DFT results

With LDA, we obtain for aluminum-doped zinc blende Zn0.67Mg0.33O, 8.33% of cation sites, with vacancy compensation on 4.17% of cation sites (stress-free, one quasi-random Zn26Mg16Al4O48 cell) (remark: not checked against measurements) an E − E_wz of 31.8 meV per formula unit.

Calculations on an O atom (bonded to 3 In and 1 Zn; 3.20 Å from the defect) at an O vacancy holding two H (charge 0; as two H on metals; the missing O was bonded to 4 In; nearest metals In at 1.9 Å, In at 2.1 Å, In at 2.4 Å, In at 2.6 Å and In at 3.4 Å) in a-InZnO (In:Zn = 2:1) with HSE06 on r²SCAN geometries (remark: such values missed their lab check; a learned potential made the glass) yield a ¹⁷O quadrupolar coupling constant C_Q of 2.41 MHz.

Calculations on the reaction Ni(Me-amd)2* → Ni(Me-amd)* + Me-amd* on Ni(111) (Me-amd: N,N'-dimethylacetamidinate) with rev-vdW-DF2 (remark: this method missed its lab check; the barrier may be too low, as DFT didn't follow the whole path) yield an intrinsic activation energy of the surface step, from the adsorbed reactant of 0.94 eV and a transition-state energy relative to the gas-phase reactant of -2.42 eV.

With harmonic transition-state theory on rev-vdW-DF2, we obtain for AlH2(N(CH3)3)(ads) → AlH(N(CH3)3)(ads) + H(ads) on NiAl(100) (Al-terminated) (remark: this method missed its lab check on barriers) a log10 k_f(200 °C) in s⁻¹ of 10.2, a log10 k_f(300 °C) in s⁻¹ of 10.8, a log10 k_f(400 °C) in s⁻¹ of 11.1 and a log10(k_rev/s⁻¹) at 300 °C, per site at unit coverages of 8.6.

Calculations on the gas-phase oxidative addition Ru(Me-amd)2(CO) + CH3OH → RuH(Me-amd)2(CH3O)(CO) (Me-amd: N,N'-dimethylacetamidinate) with transition-state theory with Eckart tunneling on r²SCAN-D4//ωB97X-D3(BJ) (remark: the same calculation in ωB97M-V missed its lab check on rates; part of the path wasn't followed, so the barrier may be higher; may be far slower at low pressure) yield a log10 of the high-pressure-limit rate constant (cm³ molecule⁻¹ s⁻¹) at 100 °C of -21.3, a log10 of the high-pressure-limit rate constant (cm³ molecule⁻¹ s⁻¹) at 200 °C of -20.0, a log10 of the high-pressure-limit rate constant (cm³ molecule⁻¹ s⁻¹) at 300 °C of -19.1 and a log10 of the high-pressure-limit rate constant (cm³ molecule⁻¹ s⁻¹) at 400 °C of -18.4.

With harmonic transition-state theory on rev-vdW-DF2, we obtain for the reaction N2H4* → 2 NH2* on Ir(111) precovered with 1.9 hfac per nm² (1.61 nm² cell, hfac: hexafluoroacetylacetonate) (remark: this method missed its lab check on clean surfaces' barriers; the barrier may be too low, as DFT didn't follow the whole path) a log10 k_f(200 °C) in s⁻¹ of 8.9, a log10 k_f(300 °C) in s⁻¹ of 9.8 and a log10 k_f(400 °C) in s⁻¹ of 10.3.

With r²SCAN+rVV10, we obtain for Cl2 adsorbed on GaN(0001) with NH2 on 3/4 of the top Ga atoms and NH3 on the remaining 1/4 (coverage 0.95 per nm², intact) (remark: the slab has an unscreened polarization field) a Bader net charge on the adsorbed molecule or its fragments of -0.36 e and a vacuum energy level shift on adsorption of 1.39 eV.

With transition-state theory on r²SCAN+rVV10, we obtain for the reaction B-O + CH3OH → B-OCH3 + H-O of one molecule with one B-O bond in borophosphosilicate glass with three B and two P to 14 Si (modelled as Si28B6P4O75) (at one 1.36 Å bond picked as typical, with the attacked B bonded to 3 O, and the leaving O to 1 B and 1 Si at an angle of 124° to the bond) (remark: not checked against measurements; the glass is a bond-switching model; no tunnelling or back reaction) a log₁₀(k_0/s⁻¹) at 25 °C, with the zero-point term absorbed into the prefactor k_0 of 12.7, a base-10 logarithm of the unimolecular rate constant in s⁻¹ for reaction of the pre-reactive complex at 400 °C of -2.5, a log10 of the reaction rate per bond in s⁻¹ at 400 °C, in equilibrium with the gas at 1 bar of -5.7, a log₁₀(k_0/s⁻¹) at 400 °C, with the zero-point term absorbed into the prefactor k_0 of 11.8, a base-10 logarithm of the unimolecular rate constant in s⁻¹ for reaction of the pre-reactive complex at 900 °C of 3.3 and a log10 of the reaction rate per bond in s⁻¹ at 900 °C, in equilibrium with the gas at 1 bar of -1.6.

Calculations on P on Si's site next to Sn on Si's site in α-quartz SiO2 (P3221) (net spin 1 μB at charge 0 and 0 μB at charge -1, in a metastable form at charge -1) with r²SCAN (remark: this method missed its lab check) yield a (0/-) CTL above the VBM of 4.39 eV and a (0/-) CTL below the CBM of 2.22 eV.

Calculations on those unreacted Si-H bonds that were held in place (4 per cell) around the step Si-H* + Mo(NtBu)2(NMe2)2 → Si-Mo(NtBu)2(NMe2)* + HNMe2 on 2×1-reconstructed (100) face of silicon with one hydrogen atom chemisorbed on every dimer atom (1.2 nm² cell) with finite-field PBEsol (remark: not checked against measurements; the product may have lower forms; each bond is taken as a local mode) yield a sum of the infrared intensities of their stretching vibrations after the step, for light polarized along the surface normal of 34 km/mol.

Calculations on the reaction Ru(CH2CHCH2)2(cod)* → Ru(CH2CHCH2)(cod)* + CH2CHCH2* on Ru(0001) precovered with 10.1 H per nm² (1.59 nm² cell, cod: 1,5-cyclooctadiene) with optB88-vdW//rev-vdW-DF2 (remark: the same calculation in rev-vdW-DF2 missed its lab check on clean surfaces' barriers; the search may have missed a lower arrangement of the layer; the clean surface's value is doubtful) yield a coverage-induced shift of the transition-state energy from its clean-surface value, both relative to the gas phase of 0.40 eV.

With HSE06 on r²SCAN geometries, we obtain for a Ga atom (bonded to 4 O; 2.64 Å from the defect) at interstitial H (charge +1; as a hydroxyl; nearest metals Zn at 2.4 Å, Zn at 2.5 Å, Ga at 2.6 Å, Zn at 2.7 Å and Ga at 3.4 Å) in a-GaZnO (Ga:Zn = 1:2) (remark: such values missed their lab check; a learned potential made the glass; includes a lasting rearrangement of the glass; the sign means little, as η is near 1) a nuclear quadrupole coupling constant C_Q of ⁷¹Ga of -7.7 MHz.

Calculations on the Ir interstitial (Ir_i) in zinc-blende GaAs (F-43m) (charge +2, spin 1/2, about Cs symmetry, nucleus: Ir with 4 As at 2.42 to 2.46 Å and 1 Ga at 2.43 Å, part of the defect and with the most spin) with HSE06 (remark: transition-metal guests' couplings missed their lab check; much of the isotropic part may be the PAW potential's error; the PAW potential made test molecules' isotropic parts too large; the orbital term is left out, and may be large; the isotropic part lacks core polarization; in a test radical the isotropic part was over 25% off the all-electron value) yield an isotropic ¹⁹³Ir hyperfine coupling a of -34.0 MHz.

Calculations on SiCl2* → SiCl* + Cl* on the Si-terminated Mo5Si3(110) surface with rev-vdW-DF2 yield a TS Si···Cl distance (bond cleavage) of 3.04 Å, a ν_imag of the transition state (magnitude, slab frozen) of 89 cm^-1, a net Bader charge on the adsorbate in the activated complex of -0.67 e and a zero-point energy contribution to the forward activation barrier of -0.01 eV.

With rev-vdW-DF2, we obtain for the splitting of surface-bound HCOOH into surface-bound CHOH and one O adatom on Mo(321) with C6H5C2H5 preadsorbed at an areal density of 1.2 nm⁻² (1.67 nm² cell, PhEt: ethylbenzene) (remark: not checked against measurements) a ΔE of reaction with adsorbates at infinite separation of -1.16 eV.

Calculations on an In atom (bonded to 5 O; 2.78 Å from the defect) at interstitial H (charge +1; as a hydroxyl; nearest metals Zn at 2.4 Å, Zn at 2.6 Å, Ga at 2.6 Å, In at 2.8 Å and Ga at 2.8 Å) in amorphous multicomponent oxide with In, Ga and Zn cations in a mole ratio of 1:1:2 with r²SCAN (remark: not checked against measurements; a learned potential made the glass; without the cell's charged background, about 0.2 eV higher per unit of positive charge; with the core hole its sign may differ) yield an In 1s binding energy shift in the initial-state approximation, relative to the In mean in the pristine film of 0.49 eV and a ΔE_B(In 1s, initial state) with respect to the same site in the defect-free cell of 0.57 eV.